{"compound": "hexagonal ScRbO2", "space_group": "P63/mmc", "system": "1.5 GPa", "method": "HSE06", "frequency of the lowest Γ-point optical mode (negative values denote imaginary frequencies) [cm^-1]": 69.99}
{"compound": "SnSb2S2Te2", "space_group": "R3m", "system": "+0.8% uniaxial strain along [1-100]", "method": "rVV10", "frequency of the lowest Γ-point optical mode (negative values denote imaginary frequencies) [cm^-1]": 17.51}
{"compound": "Bi4As2Se3S", "space_group": "Cm", "method": "PBEsol", "frequency of the lowest Γ-point optical mode (negative values denote imaginary frequencies) [cm^-1]": 32.82}
{"compound": "tetragonal SnMoS4", "space_group": "I-4", "method": "PBEsol", "frequency of the lowest Γ-point optical mode (negative values denote imaginary frequencies) [cm^-1]": 18.17}
{"compound": "rhombohedral Ag3Na3Sb2", "space_group": "R-3m", "method": "PET-OMat-S+D3(BJ) (machine-learned potential)", "frequency of the lowest Γ-point optical mode (negative values denote imaginary frequencies) [cm^-1]": 15.58}
{"compound": "9R-zinc(II) sulfide", "method": "PBEsol", "frequency of the lowest Γ-point optical mode (negative values denote imaginary frequencies) [cm^-1]": 63.78, "direction-averaged optical dielectric constant": 6.046, "zero-frequency electronic refractive index (directional average)": 2.459, "extraordinary minus ordinary refractive index": 0.017, "measured": "ZnS (cubic, F-43m): refractive index = 2.35 (at 633 nm, bulk, mean index); ZnS (phase not stated): electronic permittivity = 5.1; ZnS (wurtzite, P63mc): size of the birefringence = 0.004 (single crystal, at 1400 nm)"}
{"compound": "tetragonal Ga3AgAs2Se2", "space_group": "P-4m2", "method": "r2SCAN", "frequency of the lowest Γ-point optical mode (negative values denote imaginary frequencies) [cm^-1]": 31.31}
{"compound": "Pd2InGa", "space_group": "P4/mmm", "method": "N12", "frequency of the lowest Γ-point optical mode (negative values denote imaginary frequencies) [cm^-1]": 96.75}
{"compound": "rhombohedral ordered Ca2NCl0.5I0.5", "space_group": "R-3m", "system": "(11-20) biaxial strain, ε = +2.4%", "method": "PBEsol", "frequency of the lowest Γ-point optical mode (negative values denote imaginary frequencies) [cm^-1]": 55.95}
{"compound": "tetragonal Ga3Sc2La", "space_group": "P4/mmm", "system": "(001) biaxial strain, ε = +1.6%", "method": "vdW-DF-cx", "frequency of the lowest Γ-point optical mode (negative values denote imaginary frequencies) [cm^-1]": 75.48}
{"compound": "monoclinic Cu3AuO2", "space_group": "P2", "method": "PBEsol", "frequency of the lowest Γ-point optical mode (negative values denote imaginary frequencies) [cm^-1]": 24.84}
{"compound": "tetragonal Be2Cd2MgTe5", "space_group": "I-4m2", "system": "shear strain of +2.25% between the [001] and [110] directions", "method": "r2SCAN", "frequency of the lowest Γ-point optical mode (negative values denote imaginary frequencies) [cm^-1]": 31.46, "direction-averaged optical dielectric constant": 6.726, "zero-frequency electronic refractive index (directional average)": 2.593}
{"compound": "rhombohedral ordered In0.5Al0.5P0.25As0.75", "space_group": "R3m", "method": "r2SCAN", "frequency of the lowest Γ-point optical mode (negative values denote imaginary frequencies) [cm^-1]": 39.37, "mean κ_lat (T = 300 K) [W/(m K)]": 16.29, "phonon thermal conductivity perpendicular to the c-axis at 300 K [W/(m K)]": 19.64, "average lattice thermal conductivity of the isotopically pure crystal at 300 K [W/(m K)]": 16.30}
{"compound": "rock-salt ZnO", "space_group": "Fm-3m", "system": "-0.5% uniaxial strain along [001]", "method": "r2SCAN", "frequency of the lowest Γ-point optical mode (negative values denote imaginary frequencies) [cm^-1]": 233.1}
{"compound": "zinc metasilicate ilmenite", "system": "10 GPa", "method": "r2SCAN+D3(BJ)", "frequency of the lowest Γ-point optical mode (negative values denote imaginary frequencies) [cm^-1]": 168.6, "direction-averaged optical dielectric constant": 3.482, "zero-frequency electronic refractive index (directional average)": 1.866, "extraordinary minus ordinary refractive index": 0.015, "measured": "ZnSiO3 (amorphous) at ambient pressure: refractive index = 1.65 (at 589 nm)"}
{"compound": "tetragonal Mg4RbP2As", "space_group": "P4/mmm", "system": "+3.6% [100] uniaxial strain", "method": "HSE06", "frequency of the lowest Γ-point optical mode (negative values denote imaginary frequencies) [cm^-1]": 15.55}